First-principles data

[PET-MAD-S 1.6 (machine-learned potential)] IrWS (space group Pmn2₁) (remark: doubtful: it relaxed to a cell whose proportions differ from the given one's by over 8%): G_VRH = 54.89 GPa, Young's modulus (Voigt–Reuss–Hill average) = 150.2 GPa, Poisson's ratio (Voigt–Reuss–Hill average) = 0.368, speed of sound (longitudinal, polycrystalline) = 4.506 km/s, vt (polycrystal) = 2.060 km/s, θD from elastic constants = 266.4 K
[PET-OMAD-S (machine-learned potential)] NaCl-type lanthanum monotelluride: G_VRH = 14.88 GPa, Young's modulus (Voigt–Reuss–Hill average) = 41.98 GPa, stiffness matrix element C11 = 164.5 GPa, stiffness matrix element C12 = 35.17 GPa, stiffness matrix element C44 = 1.74 GPa, Poisson's ratio (Voigt–Reuss–Hill average) = 0.411
[PET-OMat-S (machine-learned potential)] AuGa₈Sb (space group C222): G_VRH = 9.30 GPa, Young's modulus (Voigt–Reuss–Hill average) = 26.31 GPa, Poisson's ratio (Voigt–Reuss–Hill average) = 0.415, speed of sound (longitudinal, polycrystalline) = 3.019 km/s, vt (polycrystal) = 1.152 km/s, θD from elastic constants = 141.5 K
[SevenNet-l3i5 (machine-learned potential)] CdScAlTe4 (space group I-4): G_VRH = 10.71 GPa, Young's modulus (Voigt–Reuss–Hill average) = 27.66 GPa, stiffness matrix element C11 = 31.88 GPa, stiffness matrix element C12 = 17.48 GPa, stiffness matrix element C13 = 17.25 GPa, stiffness matrix element C33 = 31.15 GPa
[MACE-MPA-0 (machine-learned potential)] CrVO₂S₂ (space group Cmmm): G_VRH = 51.98 GPa, Young's modulus (Voigt–Reuss–Hill average) = 135.4 GPa
[PET-OMAD-S (machine-learned potential)] PdAuGe₂ (space group Pmn2₁): G_VRH = 33.17 GPa, Young's modulus (Voigt–Reuss–Hill average) = 91.15 GPa
[MACE-MPA-0 (machine-learned potential)] TaZr₂TiO₈ (space group C2/m): G_VRH = 86.05 GPa, Young's modulus (Voigt–Reuss–Hill average) = 225.6 GPa
[MACE-MPA-0 (machine-learned potential)] Zr₃Ti₂N₅ (space group C2/m): G_VRH = 125.5 GPa, Young's modulus (Voigt–Reuss–Hill average) = 322.2 GPa, Poisson's ratio (Voigt–Reuss–Hill average) = 0.283, speed of sound (longitudinal, polycrystalline) = 8.007 km/s, vt (polycrystal) = 4.404 km/s, θD from elastic constants = 651.8 K